According to LC-ωPBE-D3(BJ)/SMD//B3LYP-D4, Si–F bond scission by OH⁻(aq) in the Si(SiH3)3–F cluster representing a halogen-etched Si surface (associative pathway, 6 additional explicit waters, etchant concentration 1 mol/L) (remark: this method missed its lab check; in ωB97M-V/SMD it lies below a neighboring minimum, so is no barrier from that side) has a Gibbs free energy difference ΔG at 25 °C of transition state 1 (Si-O formation accompanied by H transfer) with respect to the sum of the isolated reactants of 8.1 kJ mol⁻¹.
According to LC-ωPBE-D3(BJ)/SMD//B3LYP-D4, Si–O bond cleavage in SiF3-OSi(OH)F2 (a cluster model of SiO2) by F⁻ in aqueous solution (associative pathway, 3 additional explicit waters, etchant concentration 1 mol/L) (remark: this method missed its lab check; no saddle was found, so a constrained structure stands in for it) has a first transition-state Gibbs energy referenced to infinitely separated reactants (silicon–oxygen bond formation and 2 hydrogen transfers, 25 °C) of 16.8 kJ mol⁻¹.
At the LC-ωPBE-D3(BJ)/SMD//B3LYP-D4 level, Si–O bond cleavage in SiF3-OSiH3 (a cluster model of SiO2) by F⁻ in aqueous solution (associative pathway, 3 additional explicit waters, etchant concentration 1 mol/L) (remark: this method missed its lab check; no saddle was found, so a constrained structure stands in for it; in ωB97M-V/SMD it lies below a neighboring minimum, so is no barrier from that side) shows a Gibbs energy of activation Δ‡G for TS1 measured from the isolated reactants (formation of the Si-F bond, 25 °C) of 31.2 kJ mol⁻¹.
At the ωB97M-V/SMD//B3LYP-D4 level, the aqueous cleavage of the Si-Ge bond of Si(OSiH3)2(GeH3)-GeH3 (a cluster model of SiGe under its native oxide) by F⁻ (associative pathway, 3 additional explicit waters, etchant concentration 1 mol/L) (remark: this method missed its lab check; in ωB97M-V/SMD it lies below a neighboring minimum, so is no barrier from that side) shows a Gibbs energy of activation Δ‡G for TS1 measured from the isolated reactants (formation of the Si-F bond, 25 °C) of 31.5 kJ mol⁻¹, a Gibbs energy ΔG of transition state 3 (silicon–oxygen bond formation) at 25 °C with respect to the reactants at infinite separation of 33.1 kJ mol⁻¹ and a Gibbs free energy of the fourth transition state (H transfer) relative to the separated reactants at 25 °C of 32.5 kJ mol⁻¹.
According to PBE0-D3(BJ)/SMD//B3LYP-D4, the aqueous cleavage of the Ge-O bond of GeH3-OH by HF (3 further explicit waters, etchant at 1 mol/L, associative path) (remark: this method missed its lab check; in ωB97M-V/SMD it lies below a neighboring minimum, so is no barrier from that side) has a first transition-state Gibbs energy referenced to infinitely separated reactants (germanium–fluorine bond formation and 2 hydrogen transfers, 25 °C) of 61.5 kJ mol⁻¹ and a ΔG(TS2, 2 H transfers) vs. separated reactants at 25 °C of 60.8 kJ mol⁻¹.
At the DLPNO-CCSD(T)/CBS//B3LYP-D4 plus ωB97M-V/SMD solvation level, the splitting of the silicon model compound SiF3-SiH3 at the Si-Si bond by the HF2⁻ anion in water (associative pathway, 3 additional explicit waters, etchant concentration 1 mol/L) (remark: this method missed its lab check; in ωB97M-V/SMD it lies below a neighboring minimum, so is no barrier from that side) shows a Gibbs energy of activation Δ‡G for TS1 measured from the isolated reactants (formation of the Si-F bond, 25 °C) of 19.6 kJ mol⁻¹.
At the PBE0-D3(BJ)/SMD//B3LYP-D4 level, the aqueous cleavage of the Si-O bond of Si(CH3)-O at a corner of the cage Si4O6, whose other corners bear H (a cluster model of a low-k organosilicate) by H3PO4 (associative pathway, 3 additional explicit waters, etchant concentration 1 mol/L) (remark: this method missed its lab check; in ωB97M-V/SMD it lies below a neighboring minimum, so is no barrier from that side) shows a Gibbs free energy difference ΔG at 25 °C of transition state 1 (Si-O formation accompanied by H transfer) with respect to the sum of the isolated reactants of 56.5 kJ mol⁻¹.
According to ωB97M-V/SMD//B3LYP-D4, the aqueous cleavage of the Si-O bond of C8H24O4Si4 (SMILES C[Si]1(C)O[Si](C)(C)O[Si:1](C)(C)[O:2][Si](C)(C)O1, between its mapped atoms) by acid hydrolysis with H3O⁺ (3 further explicit waters, etchant at 1 mol/L, associative path) (remark: this method missed its lab check; a structure keeps a stray imaginary mode; probably too high, as the hydronium must stay beside the bond) has a Gibbs free energy difference ΔG at 25 °C of transition state 1 (Si-O formation accompanied by H transfer) with respect to the sum of the isolated reactants of 90.2 kJ mol⁻¹.
At the r2SCAN-D4/SMD//B3LYP-D4 level, fluorinated SiO2 Si-F scission by H2O with HF as the assisting species (Si(OSiH3)3-F cluster, aq.) (associative pathway, 3 additional explicit waters, etchant concentration 1 mol/L) (remark: this method missed its lab check; in ωB97M-V/SMD it lies below a neighboring minimum, so is no barrier from that side) shows a Gibbs free energy difference ΔG at 25 °C of transition state 1 (Si-O formation accompanied by H transfer) with respect to the sum of the isolated reactants of 57.0 kJ mol⁻¹.
At the ωB97M-V/C-PCM//B3LYP-D4 level, the cleavage of the Si–Cl bond by water, assisted by HF, in the Si(SiH3)3–Cl cluster model of halogen-etched silicon in aqueous solution (associative pathway, 3 additional explicit waters, etchant concentration 1 mol/L) (remark: this method missed its lab check; the vibrations don't confirm a saddle) shows a Gibbs energy of activation Δ‡G for TS1 measured from the isolated reactants (formation of the Si-O bond, 25 °C) of 40.1 kJ mol⁻¹.
At the LC-ωPBE-D3(BJ)/SMD//B3LYP-D4 level, H3PO4-mediated Si–N bond breaking with H3O⁺ participation in the Si(NH2)2F-NHSiH3 cluster model of SiN_x in aqueous media (microsolvated by 3 additional H2O, c(preassociated etchant) = 1 mol/L, associative path) (remark: this method missed its lab check; in ωB97M-V/SMD it lies below a neighboring minimum, so is no barrier from that side) shows a Gibbs energy of activation Δ‡G for TS1 measured from the isolated reactants (formation of the Si-O bond, 25 °C) of -17.3 kJ mol⁻¹ and a relative Gibbs energy of TS5 (H transfer, 25 °C, separated reactants = 0) of -139.5 kJ mol⁻¹.
At the LC-ωPBE-D3(BJ)/SMD//B3LYP-D4 level, the aqueous cleavage of the Si-O bond of SiF3-OSiH3 (a cluster model of SiO2) by water (helped by F⁻) (3 further explicit waters, etchant at 1 mol/L, associative path) (remark: this method missed its lab check; no saddle was found, so a constrained structure stands in for it; in ωB97M-V/SMD it lies below a neighboring minimum, so is no barrier from that side) shows a Gibbs energy of activation Δ‡G for TS1 measured from the isolated reactants (formation of the Si-F bond, 25 °C) of 19.0 kJ mol⁻¹.
According to LC-ωPBE-D3(BJ)/SMD//B3LYP-D4, the aqueous cleavage of the Si-O bond of Si(OH)3-OSiH3 (a cluster model of SiO2) by water (helped by NH4⁺) (associative pathway, 3 additional explicit waters, etchant concentration 1 mol/L) (remark: this method missed its lab check; in ωB97M-V/SMD it lies below a neighboring minimum, so is no barrier from that side) has a Gibbs free energy difference ΔG at 25 °C of transition state 1 (Si-O formation accompanied by H transfer) with respect to the sum of the isolated reactants of 78.3 kJ mol⁻¹, a ΔG of TS2 vs. separated reactants (H transfer, 25 °C) of 83.4 kJ mol⁻¹ and a relative Gibbs energy of TS3 (Si-O scission, 25 °C, separated reactants = 0) of 84.0 kJ mol⁻¹.
According to LC-ωPBE-D3(BJ)/SMD//B3LYP-D4, the aqueous cleavage of the Si-N bond of Si(OH)2-NH in the ring Si(OH)2NH(SiH2NH) (a cluster model of silicon nitride) by H3PO4 (3 further explicit waters, etchant at 1 mol/L, associative path) (remark: this method missed its lab check; no saddle was found, so a constrained structure stands in for it) has a first transition-state Gibbs energy referenced to infinitely separated reactants (silicon–oxygen bond formation and 3 hydrogen transfers, 25 °C) of 8.8 kJ mol⁻¹.
At the r2SCAN-D4/SMD//B3LYP-D4 level, B–O bond scission by F⁻(aq) in the BF2–OSi(OH)3 cluster model of borosilicate glass (associative pathway, 3 additional explicit waters, etchant concentration 1 mol/L) (remark: this method missed its lab check; no saddle was found, so a constrained structure stands in for it; in ωB97M-V/SMD it lies below a neighboring minimum, so is no barrier from that side) shows a Gibbs energy of activation Δ‡G for TS1 measured from the isolated reactants (formation of the B-O bond, 25 °C) of 1.2 kJ mol⁻¹.
At the r2SCAN-D4/SMD//B3LYP-D4 level, HF2⁻-induced splitting of GeH3-SnH3 (GeSn model cluster) at its Ge–Sn bond under aqueous conditions (3 more waters included explicitly, 1 mol dm⁻³ etchant, proceeds directly with no adduct) (remark: this method missed its lab check; no saddle was found, so a constrained structure stands in for it) shows a free energy of activation for step 1 (Ge-Sn bond rupture with Ge-F bond formation) relative to the separate reactants at 25 °C of 115.2 kJ mol⁻¹ and a ΔG(separated reactants → transition state 2) for forming the Ge–O bond at 25 °C of 114.6 kJ mol⁻¹.
At the ωB97M-V/SMD//B3LYP-D4 level, hydrolysis of the Ge–O bond in the GeO2 cluster model GeCl3-OGeH3 by H2O in aqueous solution (3 additional explicit water molecules, pure water, associative mechanism) (remark: this method missed its lab check; the vibrations don't confirm a saddle) shows a Gibbs energy of activation Δ‡G for TS1 measured from the isolated reactants (formation of the Ge-O bond, 25 °C) of 34.4 kJ mol⁻¹ and a free energy of the Ge–O bond-breaking transition state TS4 relative to the isolated reactants at 25 °C of 39.3 kJ mol⁻¹.
At the PBE0-D3(BJ)/SMD//B3LYP-D4 level, aqueous-phase Si–Si bond scission by water (aided by H3PO4) in the Si(OH)3-SiH3 cluster model of Si (associative pathway, 3 additional explicit waters, etchant concentration 1 mol/L) (remark: this method missed its lab check; in ωB97M-V/SMD it lies below a neighboring minimum, so is no barrier from that side) shows a Gibbs energy of activation Δ‡G for TS1 measured from the isolated reactants (formation of the Si-O bond, 25 °C) of 69.5 kJ mol⁻¹.
At the ωB97M-V/C-PCM//B3LYP-D4 level, the aqueous cleavage of the Ge-Ge bond of Ge(GeH3)(OH)2-GeH3 (a cluster model of germanium) by two HF (microsolvated by 3 additional H2O, c(preassociated etchant) = 1 mol/L, associative path) (remark: this method missed its lab check; in ωB97M-V/SMD it lies below a neighboring minimum, so is no barrier from that side) shows a first transition-state Gibbs energy referenced to infinitely separated reactants (germanium–fluorine bond formation and 2 hydrogen transfers, 25 °C) of 45.5 kJ mol⁻¹.
According to ωB97M-V/SMD//B3LYP-D4, the aqueous cleavage of the Si-O bond of Si(CH3)3-OSi(OH)3 (a cluster model of a silylated oxide or low-k film) by H2O2 (keeping its O-O bond) (3 further explicit waters, etchant at 1 mol/L, associative path) (remark: this method missed its lab check; in ωB97M-V/SMD it lies below a neighboring minimum, so is no barrier from that side) has a first transition-state Gibbs energy referenced to infinitely separated reactants (silicon–oxygen bond formation and 2 hydrogen transfers, 25 °C) of 134.1 kJ mol⁻¹ and a ΔG(TS2, Si–O cleavage + 2 H transfers) vs. separated reactants at 25 °C of 135.2 kJ mol⁻¹.
At the PBE0-D3(BJ)/SMD//B3LYP-D4 level, Ge–Ge bond cleavage in the SiGe cluster model Ge(GeH3)(SiH3)(OH)-GeH3 by HF2⁻ in aqueous solution (3 more waters included explicitly, 1 mol dm⁻³ etchant, proceeds directly with no adduct) (remark: this method missed its lab check; no saddle was found, so a constrained structure stands in for it) shows a Gibbs energy at 25 °C of transition state 1 (Ge–F formation with Ge–Ge scission) with respect to the infinitely separated reactants of 128.5 kJ mol⁻¹.
According to LC-ωPBE-D3(BJ)/SMD//B3LYP-D4, the aqueous cleavage of the Si-H bond of Si-H at a corner of a ten-atom cage cut from silicon and capped with H, as on a (111) face (a cluster model of silicon) by water (3 additional explicit water molecules, pure water, associative mechanism) (remark: this method missed its lab check; in ωB97M-V/SMD it lies below a neighboring minimum, so is no barrier from that side) has a first transition-state Gibbs energy referenced to infinitely separated reactants (silicon–oxygen bond formation and 2 hydrogen transfers, 25 °C) of 120.5 kJ mol⁻¹.
According to PBE0-D3(BJ)/SMD//B3LYP-D4, the aqueous-phase oxidation of GeHF2-SiH3 (a model cluster for SiGe) with H2O2 at the Ge-Si bond (3 more waters included explicitly, 1 mol dm⁻³ etchant, oxidation proceeds stepwise) (remark: this method missed its lab check; in ωB97M-V/SMD it lies below a neighboring minimum, so is no barrier from that side) has a Gibbs free energy difference ΔG at 25 °C of transition state 1 (Si-O formation accompanied by H transfer) with respect to the sum of the isolated reactants of 40.7 kJ mol⁻¹ and a Gibbs energy of the Ge–Si cleavage/H-transfer transition state TS2 at 25 °C relative to the reactants at infinite separation of 42.8 kJ mol⁻¹.
According to PBE0-D3(BJ)/SMD//B3LYP-D4, the aqueous cleavage of the Si-Si bond of SiF2-Si on an edge of a ten-atom cage cut from silicon and capped with H, as on a (100) face (a cluster model of silicon) by F⁻ (3 further explicit waters, etchant at 1 mol/L, associative path) (remark: this method missed its lab check; no saddle was found, so a constrained structure stands in for it; in ωB97M-V/SMD it lies below a neighboring minimum, so is no barrier from that side) has a Gibbs energy of activation Δ‡G for TS1 measured from the isolated reactants (formation of the Si-F bond, 25 °C) of 38.8 kJ mol⁻¹.
At the PBE0-D3(BJ)/SMD//B3LYP-D4 level, NH4⁺-assisted cleavage by F⁻ of the Si–O bond in a Si(OSiH3)F2-OSiH3 cluster representing SiO2 in water (microsolvated by 3 additional H2O, c(preassociated etchant) = 1 mol/L, associative path) (remark: this method missed its lab check; in ωB97M-V/SMD it lies below a neighboring minimum, so is no barrier from that side) shows a Gibbs energy of activation Δ‡G for TS1 measured from the isolated reactants (formation of the Si-F bond, 25 °C) of 22.1 kJ mol⁻¹ and a free energy of the Si–O bond-breaking transition state TS4 relative to the isolated reactants at 25 °C of 39.9 kJ mol⁻¹.
At the PBE0-D3(BJ)/SMD//B3LYP-D4 level, the aqueous cleavage of the Si-N bond of Si(SiH3)(NH2)2-NHSiH3 (a cluster model of silicon-rich nitride) by HF with H3O⁺ (microsolvated by 3 additional H2O, c(preassociated etchant) = 1 mol/L, associative path) (remark: this method missed its lab check; in ωB97M-V/SMD it lies below a neighboring minimum, so is no barrier from that side) shows a Gibbs energy of activation Δ‡G for TS1 measured from the isolated reactants (formation of the Si-F bond, 25 °C) of -14.0 kJ mol⁻¹ and a ΔG(TS3, H transfer) vs. separated reactants at 25 °C of -65.4 kJ mol⁻¹.
At the LC-ωPBE-D3(BJ)/SMD//B3LYP-D4 level, splitting of SiF3–CH3 (a cluster mimicking low-k organosilica) at the Si–C bond by F⁻ in water (associative pathway, 2 additional explicit waters, etchant concentration 1 mol/L) (remark: this method missed its lab check; no saddle was found, so a constrained structure stands in for it; in ωB97M-V/SMD it lies below a neighboring minimum, so is no barrier from that side) shows a Gibbs energy of activation Δ‡G for TS1 measured from the isolated reactants (formation of the Si-F bond, 25 °C) of 33.4 kJ mol⁻¹.
According to PBE0-D3(BJ)/SMD//B3LYP-D4, Si-Cl cleavage in SiH(SiH3)2-Cl by F⁻ (halogen-etched Si cluster model, aqueous) (associative pathway, 3 additional explicit waters, etchant concentration 1 mol/L) (remark: this method missed its lab check; no saddle was found, so a constrained structure stands in for it; in ωB97M-V/SMD it lies below a neighboring minimum, so is no barrier from that side) has a Gibbs energy of activation Δ‡G for TS1 measured from the isolated reactants (formation of the Si-F bond, 25 °C) of 32.6 kJ mol⁻¹.
According to r2SCAN-D4/SMD//B3LYP-D4, the aqueous oxidation of the Si-Si bond of SiH-Si under the dimer of a nine-atom cage cut from Si(100) and capped with H (a cluster model of silicon) by H2O2 (3 more waters included explicitly, 1 mol dm⁻³ etchant, oxidation proceeds stepwise) (remark: this method missed its lab check; in ωB97M-V/SMD it lies below a neighboring minimum, so is no barrier from that side) has a first transition-state Gibbs energy referenced to infinitely separated reactants (silicon–oxygen bond formation and 2 hydrogen transfers, 25 °C) of 75.6 kJ mol⁻¹.
According to ωB97M-V/SMD//B3LYP-D4, the aqueous reaction in which the HO2⁻ anion oxidizes the indium–phosphorus bond of the InP model cluster In(OH)2(H2O)-PH2 (3 more waters included explicitly, 1 mol dm⁻³ etchant, oxidation proceeds stepwise) (remark: this method missed its lab check; probably too high, as this functional overestimates saddles with a long O-O bond; includes the metal's uptake of water; the metal may hold too few waters) has a Gibbs energy of the first transition state relative to the separated reactants (P-O forms, O-O breaks and 2 H transfers, 25 °C) of 79.1 kJ/mol.
According to ωB97M-V/C-PCM//B3LYP-D4, OH⁻-induced splitting of GeF3-SnH3 (GeSn model cluster) at its Ge–Sn bond under aqueous conditions (associative pathway, 3 additional explicit waters, etchant concentration 1 mol/L) (remark: this method missed its lab check; no saddle was found, so a constrained structure stands in for it) has a Gibbs free energy difference ΔG at 25 °C of transition state 1 (Ge-O formation accompanied by H transfer) with respect to the sum of the isolated reactants of 46.6 kJ mol⁻¹.
According to PBE0-D3(BJ)/SMD//B3LYP-D4, Ge–Si bond cleavage in Ge(GeH3)2(OH)-SiH3 (a cluster model of SiGe) by F⁻ in aqueous solution (3 more waters included explicitly, 1 mol dm⁻³ etchant, proceeds directly with no adduct) (remark: this method missed its lab check; no saddle was found, so a constrained structure stands in for it) has a free energy of activation for step 1 (Ge-Si bond rupture with Ge-F bond formation) relative to the separate reactants at 25 °C of 140.6 kJ mol⁻¹.